Compound, Space group, Method, Result
Ca2HoUO6, R3, r2SCAN+U shifted to the HSE06 gap, index of refraction at 589 nm for light polarized perpendicular to the c-axis 1.97; refractive index along the c axis at 589 nm 1.95
Ca2MgSe3, Immm, r2SCAN shifted to the HSE06 gap, real part of the refractive index for E ∥ a at 589 nm 2.46; real part of the refractive index for E ∥ b at 589 nm 2.46; refractive index along the c axis at 589 nm 2.47
NaTl2F7, R-3m, r2SCAN shifted to the HSE06 gap, index of refraction at 589 nm for light polarized perpendicular to the c-axis 1.65; refractive index along the c axis at 589 nm 1.72
Tl2V8O21, C2/m, r2SCAN shifted to the HSE06 gap, index of refraction at 589 nm along a principal axis tilted 13° from a 2.44; principal index of refraction at λ = 589 nm with vibration direction 13° from c 2.51; real part of the refractive index for E ∥ b at 589 nm 2.69
La3Mo2O10, P1, r2SCAN+U shifted to the HSE06 gap, principal index of refraction at λ = 589 nm with vibration direction 30° from c 2.18; index of refraction at 589 nm along a principal axis tilted 47° from a 2.23; refractive index at 589 nm for light polarized at 42° to b 2.32
SrCu2GeS4, C2, r2SCAN shifted to the HSE06 gap, principal index of refraction at λ = 589 nm with vibration direction 53° from c 2.41; index of refraction at 589 nm along a principal axis tilted 11° from a 2.68; real part of the refractive index for E ∥ b at 589 nm 2.78
Bi2ZnO4, P42/mbc, r2SCAN shifted to the HSE06 gap, index of refraction at 589 nm for light polarized perpendicular to the c-axis 2.27; refractive index along the c axis at 589 nm 2.25
RbBeAs, C2/m, r2SCAN+rVV10 shifted to the HSE06 gap, principal index of refraction at λ = 589 nm with vibration direction 31° from c 2.22; index of refraction at 589 nm along a principal axis tilted 46° from a 2.74; real part of the refractive index for E ∥ b at 589 nm 2.96